Formula & Symmetry & Method & Result \\
\hline
Pd₇Li & Fm-3m & r2SCAN+rVV10 & density of states N(E) averaged over approximately EF ± 0.2 eV 1.409 states/eV per atom \\
TiWVC3 & P3m1 & r2SCAN+rVV10 & calculated bandgap energy 0.00 eV \\
Sr2Mg5Ga3 & Amm2 & DFT-r2SCAN & volume 25.4 Å³/atom \\
BiGaO3 & R3c & PET-OMAD-S (machine-learned potential) & volume 12.0 Å³/atom \\